[evGW0] Al1 Cl6 N1 Os1 (Pc): calculated energy gap = 5.14 eV
[HSE06] Au3 In1 O6 (C2/m): calculated energy gap = 1.57 eV
[PBEsol] W3ReGa2C (Fd-3m): calculated energy gap = 0.00 eV
[r²SCAN+rVV10] Bi2Te3 (R-3m): calculated energy gap = 0.97 eV [measured: band gap 0.15 eV (300 K)]
[DD-r²SCANH with spin-orbit coupling] Ba2 Hf3 O10 S2 Sr4 (Cmce): calculated energy gap = 4.79 eV
[HSE06] Li3Rh4AgCd4Sn4 (P-43m): calculated energy gap = 0.00 eV
[HSE06] warwickite MgScO(BO3): calculated energy gap = 5.79 eV
[HSE06] Na3 Se4 Ta1 (P-42_1c): calculated energy gap = 2.44 eV
[r2SCAN] As4 Cs1 Ge10 Rh16 Th5 (P4/mmm): calculated energy gap = 0.00 eV
[HSE06] Cl1 F35 Ga8 Gd1 In3 (P1): calculated energy gap = 5.24 eV
[HSE06] H2 Mg1 O4 Sn1 (Pm): calculated energy gap = 4.65 eV
[r2SCAN] Br2 S2 Ta1 (Fddd): calculated energy gap = 1.73 eV
[HSE06] O6 Sn5 (Cc): calculated energy gap = 2.60 eV
[r2SCAN] Cu2 Sc1 Y1 (Fm-3m): calculated energy gap = 0.00 eV
[r2SCAN] H1 Ni4 Si2 Zn6 (Fd-3m): calculated energy gap = 0.00 eV
[r2SCAN] Ag32 F40 Li7 Tl1 (P4): calculated energy gap = 0.63 eV
[r2SCAN] NaCl-type yttrium monohydride: calculated energy gap = 0.00 eV
[HSE06] Ba6 Mn1 Nb4 O18 (R-3m): calculated energy gap = 3.22 eV
[HSE06] Bi2 Mn1 O14 Se2 Te1 (P-31c): calculated energy gap = 3.41 eV
[r2SCAN] Al1 Ru2 Si2 (P-3m1): calculated energy gap = 0.00 eV
[HSE06] Al1 Ra1 Sb1 Te2 Zn1 (P222_1): calculated energy gap = 1.42 eV
[HSE06] Ba1 Li1 S3 Sc1 (Cmcm): calculated energy gap = 2.41 eV
[DD-r²SCANH with spin-orbit coupling] NaLuW2O8 (I-4): calculated energy gap = 6.38 eV
[r²SCANh] Cs3 Cu6 Re1 Se8 Te4 Ti2 (P1): calculated energy gap = 0.54 eV